Computed values

PW91 run on Na2Ag2Sb4Se7S (Cm) (remark: doubtful: it includes the strain energy of another functional's geometry) finished: mixing energy relative to Ag₄Sb₄Se₇S and Na₄Sb₄Se₇S in the R3m structure = 3.945 meV per atom